Calculated properties

Q: What does r²SCAN+rVV10 give for the (111) surface plane of A15 Mo3Si (Pm-3n)?
A: The vacuum work function is 4.23 eV.

Task: estimate the r²SCAN+U ΔSCF, scaled to measurement result for orthorhombic Sr2LaGaO5 (Ima2).
Answer: estimated lowest 4f→5d absorption energy of Ce³⁺ 2.88 eV